First-principles data

## low-density amorphous InGaZnO4 (4.75 g/cm³), Zn atom (neighbours O at 1.86, 1.93, 2.05 and 2.08 Å; nearest metal In at 2.84 Å; 2.71 Å from the defect) at an O vacancy (charge +2; the missing O was bonded to 2 Ga and 2 Zn; nearest metals Ga at 1.7 Å, Zn at 2.1 Å, Ga at 2.5 Å, Zn at 2.7 Å and Ga at 3.1 Å)
r²SCAN ΔSCF results
remark: not checked against measurements; a learned potential made the glass; includes a lasting rearrangement of the glass; without the cell's charged background, about 0.2 eV higher per unit of positive charge
Zn 2p core-level shift (CLS) from the mean Zn binding energy in the pristine film: 0.25 eV

## amorphous InZnO_x (In/Zn = 1/2), metal atom (of those within 4 Å) whose 1s level changes most at interstitial H (charge +1)
LAK ΔSCF on r²SCAN geometries results
remark: not checked against measurements; a learned potential made the glass; without the cell's charged background, about 0.2 eV higher per unit of positive charge; some sites aren't minima in HSE06; some sites include a lasting rearrangement of the glass
avg. ΔBE(Zn 2p) (21 Zn sites, vs. mean Zn BE of the defect-free film): 0.25 eV
lowest shift in Zn 2p core-electron binding energy (ΔCEBE) among 21 zinc sites, measured from the zinc mean in the defect-free film: -0.24 eV
highest Zn 2p core-level shift among 21 Zn sites, relative to the mean Zn 2p binding energy of the defect-free film: 0.54 eV
average Zn 2p binding energy shift of the 17 Zn atoms coordinated by 4 O, with respect to the Zn average in the defect-free film: 0.28 eV
average Zn 2p binding energy shift of the 3 Zn atoms coordinated by 5 O, with respect to the Zn average in the defect-free film: 0.02 eV

## amorphous 1:1:4 indium-gallium-zinc oxide, Zn atom (neighbours O at 1.88, 2.01 and 2.02 Å; H at 1.63 Å; nearest metal Zn at 2.72 Å; 1.63 Å from the defect) at an O vacancy with one H 3.4 Å away (charge -1; as H on metal; the missing O was bonded to 1 Ga and 2 Zn; the metals nearest to the vacant site are Zn at 1.6 Å, Zn at 1.7 Å, Zn at 2.1 Å, Zn at 2.2 Å and Zn at 3.3 Å)
r²SCAN ΔSCF results
remark: not checked against measurements; a learned potential made the glass; it may ionize in a larger cell; metals trap two of the electrons, and in HSE06 such forms are almost never as stable as charge +1; includes a lasting rearrangement of the glass; without the cell's charged background, about 0.2 eV higher per unit of positive charge
Zn 2p core-level shift (CLS) from the mean Zn binding energy in the pristine film: 0.23 eV

## amorphous InZnO_x (In/Zn = 1/1), Zn atom (neighbours O at 1.89, 1.97 and 2.06 Å; H at 1.60 Å; nearest metal Zn at 2.80 Å; 1.6 Å from the defect) at interstitial H (charge -1; as H on metal; nearest metals Zn at 1.6 Å, In at 2.0 Å, Zn at 2.4 Å, Zn at 2.7 Å and Zn at 3.1 Å)
r²SCAN ΔSCF results
remark: not checked against measurements; a learned potential made the glass; usually not the lowest form at this charge; includes a lasting rearrangement of the glass; without the cell's charged background, about 0.2 eV higher per unit of positive charge
Zn 2p core-level shift (CLS) from the mean Zn binding energy in the pristine film: -0.13 eV

## amorphous GaZnO_x (Ga/Zn = 2/1), Zn atom (with a share of the trapped electrons; neighbours O at 2.02 and 2.14 Å; H at 1.75 Å; nearest metal Ga at 2.42 Å; 1.16 Å from the defect) at an O vacancy with one H 2.3 Å away (charge -1; as H on metal; the missing O was bonded to 2 Ga and 1 Zn; the metals nearest to the vacant site are Zn at 1.2 Å, Ga at 1.7 Å, Ga at 2.5 Å, Ga at 3.0 Å and Ga at 3.1 Å)
r²SCAN ΔSCF results
remark: not checked against measurements; a learned potential made the glass; metals trap two of the electrons; without the cell's charged background, about 0.2 eV higher per unit of positive charge
Zn 2p core-level shift (CLS) from the mean Zn binding energy in the pristine film: 0.31 eV

## amorphous 1:3:6 indium-gallium-zinc oxide, Zn atom (neighbours O at 2.01, 2.01 and 2.02 Å; H at 1.75 Å; nearest metal Ga at 2.86 Å; 1.75 Å from the defect) at an O vacancy holding two H (charge 0; as two H on metals; the missing O was bonded to 1 Ga and 3 Zn; nearest metals Ga at 1.6 Å, Zn at 2.1 Å, Zn at 2.2 Å, Zn at 2.7 Å and Zn at 3.4 Å)
LAK ΔSCF on r²SCAN geometries results
remark: not checked against measurements; a learned potential made the glass
Zn 2p core-level shift (CLS) from the mean Zn binding energy in the pristine film: 0.62 eV

## amorphous GaZnO_x (Ga/Zn = 1/5), Zn atom (neighbours O at 1.80, 1.84 and 2.06 Å; nearest metal Ga at 2.75 Å; 2.06 Å from the defect) at an O vacancy (charge +2; the missing O was bonded to 1 Ga and 3 Zn; nearest metals Ga at 2.0 Å, Zn at 2.1 Å, Zn at 2.6 Å, Zn at 2.7 Å and Ga at 3.2 Å)
LAK ΔSCF on r²SCAN geometries results
remark: not checked against measurements; a learned potential made the glass; without the cell's charged background, about 0.2 eV higher per unit of positive charge
Zn 2p core-level shift (CLS) from the mean Zn binding energy in the pristine film: 1.50 eV

## amorphous 2:1:1 indium-gallium-zinc oxide, metal atom (of those within 4 Å) whose 1s level changes most at an O vacancy (charge +2)
LAK ΔSCF on r²SCAN geometries results
remark: not checked against measurements; a learned potential made the glass; without the cell's charged background, about 0.2 eV higher per unit of positive charge; some sites aren't minima in HSE06; most sites include a lasting rearrangement of the glass
avg. ΔBE(Zn 2p) (12 Zn sites, vs. mean Zn BE of the defect-free film): 0.34 eV
lowest shift in Zn 2p core-electron binding energy (ΔCEBE) among 12 zinc sites, measured from the zinc mean in the defect-free film: -0.12 eV
highest Zn 2p core-level shift among 12 Zn sites, relative to the mean Zn 2p binding energy of the defect-free film: 1.01 eV
average Zn 2p binding energy shift of the 3 Zn atoms coordinated by 3 O, with respect to the Zn average in the defect-free film: 0.68 eV
average Zn 2p binding energy shift of the 8 Zn atoms coordinated by 4 O, with respect to the Zn average in the defect-free film: 0.23 eV